| Compound | Case | Method | Remark | Result |
|---|---|---|---|---|
| β-Ga2O3 (010) surface without adsorbates | Si atom (bonded to 3 C and N) of intact adsorbed SiMe3(NMe2), coverage 0.73 × 10¹⁴ cm⁻² | PBEsol ΔSCF on r2SCAN+rVV10 geometries | its lab check passed, but had no case like this; the surface is metastable, as it has a lower form | Si 2p3/2 core-level binding energy (CLBE, from the surface's pre-adsorption vacuum level, aligned to one measured peak) 106.88 eV |
| H/Si(100)-(2×1) (1 ML, one H per dimer atom) | surface Si atom (bonded to 3 Si, and to Cu of the adsorbate; 0.1 Å below the adsorbate-free surface's top heavy atom) beside the adsorbed product of the step Si-H* + Cu(hfac)2 → Si-Cu(hfac)* + Hhfac, coverage 0.85 × 10¹⁴ cm⁻² | PBEsol ΔSCF on r2SCAN+rVV10 geometries | its lab check passed, but had no case like this; the product may have lower forms | Si 2p3/2 core-level binding energy (CLBE, from the surface's pre-adsorption vacuum level, aligned to one measured peak) 103.97 eV; binding energy offset of the silicon 2p3/2 photoemission peak from the substrate's own peak -0.02 eV |
| clean (110) surface of molybdenum | Si atom (in C4H11NSi; bonded to 2 H and N, and to 3 Mo of the surface) of reacted SiH3(NEt2) (split into C4H11NSi (on Mo) and 2 × H (on Mo)), coverage 0.89 × 10¹⁴ cm⁻² | RPBE ΔSCF on r2SCAN+rVV10 geometries | its lab check passed, but had no case like this; other products may be lower | Si 2p3/2 core-level binding energy relative to EF (calibrated against one experimental peak) 100.11 eV |
| dimer-reconstructed Si0.5Ge0.5(100) bearing OH on Si and H on Ge in all dimers, in an alternating left-right pattern along the row | Si atom (in Cl5Si2; bonded to 3 Cl and Si) of the adsorbed product of the step O-H* + Si2Cl6 → O-Si(SiCl3)Cl2* + HCl (SiCl3 = trichlorosilyl), coverage 0.82 × 10¹⁴ cm⁻² | PBEsol ΔSCF on r2SCAN+rVV10 geometries | its lab check passed, but had no case like this; one random arrangement of the alloy; the product may have lower forms | Si 2p3/2 core-level binding energy (CLBE, from the surface's pre-adsorption vacuum level, aligned to one measured peak) 107.59 eV; binding energy offset of the silicon 2p3/2 photoemission peak from the substrate's own peak 3.83 eV |
| bare Cu2O(111) | Si atom (in C8H21N2Si; bonded to H and 2 N, and to O and Cu of the surface) of reacted SiH2(NEt2)2 (split into C8H21N2Si (on Cu and O) and H (on Cu)), coverage 0.81 per nm² | r2SCAN ΔSCF on r2SCAN+rVV10 geometries | its lab check passed, but had no case like this; another termination may be more stable; the surface is metastable, as it has a lower form; includes a rearrangement of the slab; other products may be lower | Si 2p3/2 core-level binding energy (CLBE, from the surface's pre-adsorption vacuum level, aligned to one measured peak) 106.86 eV |
| bare 4H-polytype SiC(11-20) | surface Si atom (bonded to 3 C, and to C of the adsorbate; level with the adsorbate-free surface's top heavy atom) beside intact adsorbed pyridine, coverage 0.93 × 10¹⁴ cm⁻² | PBEsol ΔSCF on r2SCAN+rVV10 geometries | - | Si 2p3/2 core-level binding energy (CLBE, from the surface's pre-adsorption vacuum level, aligned to one measured peak) 105.21 eV; binding energy offset of the silicon 2p3/2 photoemission peak from the substrate's own peak -0.36 eV |
| bare, unpassivated NiSi(010) (space group No. 62, Pnma setting, b shortest) | surface Si atom (bonded to 4 Ni and Si, and to C and Ni of the adsorbate; level with the adsorbate-free surface's top heavy atom) beside intact adsorbed Ni(CO)4, coverage 0.89 × 10¹⁴ cm⁻² | r2SCAN ΔSCF on r2SCAN+rVV10 geometries | its lab check passed, but had no case like this; the thin slab distorts; the surface is metastable, as it has a lower form; partly dissociated, with a bond stretched by over 18%; at best metastable, as a reacted form is lower | Si 2p3/2 core-level binding energy relative to EF (calibrated against one experimental peak) 99.77 eV; binding energy offset of the silicon 2p3/2 photoemission peak from the substrate's own peak 0.21 eV; initial-state term of ΔEB(Si 2p3/2) relative to the substrate line 0.22 eV; Si 2p3/2 XPS shift due to final-state effects, measured from the substrate's own peak -0.01 eV |
| β-Si3N4 (0001) surface without adsorbates | surface Si atom (bonded to 3 N, and to C of the adsorbate; 0.3 Å below the adsorbate-free surface's top heavy atom) beside reacted Mo(CO)6 (split into C5MoO5 (on N and Si) and CO (on N and Si)), coverage 0.67 × 10¹⁴ cm⁻² | r2SCAN ΔSCF on r2SCAN+rVV10 geometries | its lab check passed, but had no case like this; the surface is metastable, as it has a lower form; other products may be lower | Si 2p3/2 core-level binding energy (CLBE, from the surface's pre-adsorption vacuum level, aligned to one measured peak) 107.15 eV; binding energy offset of the silicon 2p3/2 photoemission peak from the substrate's own peak 0.35 eV; initial-state term of ΔEB(Si 2p3/2) relative to the substrate line 0.62 eV; Si 2p3/2 XPS shift due to final-state effects, measured from the substrate's own peak -0.27 eV |
| hydroxylated monoclinic ZrO2(-111), with 4.5 bridging OH per nm² | Si atom (bonded to 4 O, and to O of the surface) of intact adsorbed Si(OEt)4, coverage 0.75 per nm² | r2SCAN ΔSCF on r2SCAN+rVV10 geometries | its lab check passed, but had no case like this; a bond of the surface opens | Si 2p3/2 core-level binding energy (CLBE, from the surface's pre-adsorption vacuum level, aligned to one measured peak) 107.65 eV |
| clean CoSi2(111) with the surface stacking sequence Si/Co/Si | Si atom (in I2Si; bonded to 2 I, and to Co and Si of the surface) of reacted SiI4 (split into I2Si (on Co and Si) and 2 × I (on Co and Si)), coverage 0.91 × 10¹⁴ cm⁻² | RPBE ΔSCF on r2SCAN+rVV10 geometries | its lab check passed, but had no case like this; other products may be lower | Si 2p3/2 core-level binding energy relative to EF (calibrated against one experimental peak) 100.13 eV; binding energy offset of the silicon 2p3/2 photoemission peak from the substrate's own peak 0.64 eV |
| fluorinated m-HfO2(001) with 7.6 bridging F/nm² | Si atom (in F3Si; bonded to 3 F, and to O of the surface) of reacted SiF4 (split into F3Si (on Hf and O) and F (on Hf)), coverage 0.95 × 10¹⁴ cm⁻² | r2SCAN ΔSCF on r2SCAN+rVV10 geometries | its lab check passed, but had no case like this; one of several forms of this termination; the surface is metastable, as it has a lower form; other products may be lower | Si 2p3/2 core-level binding energy (CLBE, from the surface's pre-adsorption vacuum level, aligned to one measured peak) 110.33 eV |
| TMS-functionalized α-cristobalite SiO2(101) with 2.4 O-TMS and 2.4 OH per nm² | Si atom (in a molecule with no bond to the surface; bonded to H and 3 N) of intact adsorbed SiH(NMe2)3, coverage 0.61 × 10¹⁴ cm⁻² | PBEsol ΔSCF on r2SCAN+rVV10 geometries | its lab check passed, but had no case like this; one of several forms of this termination | Si 2p3/2 core-level binding energy (CLBE, from the surface's pre-adsorption vacuum level, aligned to one measured peak) 105.74 eV; binding energy offset of the silicon 2p3/2 photoemission peak from the substrate's own peak -1.85 eV |
| bare C54-TiSi2(001) | surface Si atom (bonded to 3 Ti, and to O of the adsorbate; 0.1 Å above the adsorbate-free surface's top heavy atom) beside reacted MoOCl4 (split into Cl2Mo (on Si and Ti), O (on Si and Ti) and 2 × Cl (on Ti)), coverage 0.64 per nm² | r2SCAN ΔSCF on r2SCAN+rVV10 geometries | its lab check passed, but had no case like this; the thin slab distorts; the surface is metastable, as it has a lower form; other products may be lower | Si 2p3/2 core-level binding energy relative to EF (calibrated against one experimental peak) 99.87 eV; binding energy offset of the silicon 2p3/2 photoemission peak from the substrate's own peak 0.90 eV; initial-state term of ΔEB(Si 2p3/2) relative to the substrate line 0.85 eV; Si 2p3/2 XPS shift due to final-state effects, measured from the substrate's own peak 0.05 eV |
| bare InAs(110) | Si atom (in C3H9Si; bonded to 3 C, and to As of the surface) of the adsorbed product of the step SiMe3(NMe2) → SiMe3* + NMe2*, coverage 0.64 per nm² | HSE06 ΔSCF on r2SCAN+rVV10 geometries | its lab check passed, but had no case like this; the product may have lower forms | Si 2p3/2 core-level binding energy (CLBE, from the surface's pre-adsorption vacuum level, aligned to one measured peak) 104.93 eV |